Computed values

Zn5Cd3Hg2Se2Te8 [Pm] by Stillinger-Weber (force field) => mean atomic volume 29.7 Å3/atom
HfMoZr4N6 [Pm] by HISS => mean atomic volume 11.4 Å3/atom
CaCu2Zn2 [I4/mmm], neutral Ca vacancy, 25-atom cell by r2SCAN => mean radial displacement of the defect's first coordination shell (positive outward) -0.017 angstrom, maximum host-atom displacement 0.054 angstrom
Al$_{6}$As$_{5}$Sb [P$\bar{4}$m2], P$_\text{As}$ defect (site 3 of 3), 1/20 substitution by PET-MAD-S 1.6 (machine-learned potential) => energy of substitution -0.17 eV
SSe$_{4}$Sr$_{5}$ [I4/mmm] by r2SCAN (remark: doubtful) => conduction-band effective mass 0.40 m_e
CoCu$_{2}$Zr(100) slab [I4/mmm], 5.4-Å-thick slab by HSE06 => calculated band-gap energy 0.00 eV
BeS$_{2}$Zn(11$\bar{2}$0) slab [Cm], 3.6-Å-thick slab by HSEsol => calculated band-gap energy 4.83 eV
Be$_{2}$P$_{4}$SiSn(100) slab [I$\bar{4}$], 10.5-Å-thick slab by r2SCAN (remark: doubtful: the gap is so narrow that the bands may be crossed or inverted) => calculated minimum direct band gap 0.373 eV
GeSe$_{4}$Zn$_{2}$ [I$\bar{4}$2d] by PBEsol => formation enthalpy -0.37 eV atom⁻¹
MnSb2S4 [P-1], N substituting for S (site 2 of 4), 1 in 16 by r2SCAN (remark: not the ground state; doubtful: the cells may differ in a second way, such as a distortion that only some of them made, so their differences needn't come from the stated change) => calculated largest energy gap near the Fermi level 0.543 eV, calculated occupied-unoccupied gap 0.000 eV [experimental value: undoped MnSb2S4 (phase not stated): band gap 1.0 eV (600 to 750 K, thermal gap, electrical conductivity)]
OSiZr$_{3}$ [Cmcm], Pb$_\text{Zr}$ defect (site 2 of 2), 5.56% Pb doping by r2SCAN+rVV10 => mean density of states in a window of roughly ±0.4 eV centred on E$_{F}$ 0.431 states/eV per atom
BaBiGePt$_{2}$(010) slab [P2$_{1}$/m], 4.7-Å-thick slab by HSE06 => electron work function 2.80 eV